Computed values

Si₀.₅Ge₀.₅(100)-(2×1) surface, each dimer atom capped by one Cl, etch step (*Ge)SiCl3 + Cl(g) → *Ge• + SiCl4(g) (Cl• breaking the last Si-Ge back bond, from the Si side; once the site has reacted with 2 Cl2), at a site where one Si atom starts bonded to Cl at 2.07, Cl at 2.07, Cl at 2.09, Cl at 2.68, Ge at 2.55 Å, 1.22 nm² cell
functional: HSE06-D3(BJ)//r2SCAN+rVV10 with a ωB97M-V cluster correction
remark: r2SCAN+rVV10 missed its lab check on barriers; includes the strain of a crowded layer; one random arrangement of the alloy; other bonds change too; semilocal DFT tends to lower or remove radicals' barriers
Ea,rev (from the adsorbed products): 5.10 eV

4H-silicon carbide, Mg-B pair (Mg_Si–B_Si), 4H polytype, charge +1, spin 1, on the quasi-cubic site of Si and the quasi-cubic site of Si, about C1 symmetry, nucleus: C with 3 Si at 1.85 to 1.87 Å and 1 Mg at 2.15 Å, with the most spin
functional: HSE06 hybrid DFT
carbon-13 contact hyperfine coupling: 21.2 MHz
dipolar ¹³C hyperfine coupling constant T (A∥ = a_iso + 2T): 22.9 MHz
Voronoi spin population of the atom: 0.487 electrons
local s-channel spin population (PAW-sphere projection): 0.015 electrons
site-projected net spin of p character (PAW sphere): 0.262 electrons